{"compound": "trigonal NpRbCsF6", "space_group": "P-31c", "method": "r2SCAN+U", "magnetization [T]": 0.16}
{"compound": "Rb3PuF6", "space_group": "P21/c", "method": "r2SCAN+U", "magnetization [T]": 0.27}
{"compound": "LiSrUBr6", "space_group": "P-31c", "method": "r2SCAN+U", "magnetization [T]": 0.12}
{"compound": "monoclinic Fe2AsTe3", "space_group": "Pm", "method": "r2SCAN", "magnetization [T]": 0.10, "spin polarization at the Fermi level [%]": 40}